Simulation summary

cyclo[C(CH₂CH₃)(O)CCHCHCH](ads) + O(ads) → cyclo[C(CH₂CH₃)(O)CCCHCH](ads) + OH(ads) on Ru(101̄5) was studied in r²SCAN+rVV10//rev-vdW-DF2 (remark: not checked against measurements), where its ΔE_rxn (species adsorbed separately) equals 0.17 eV.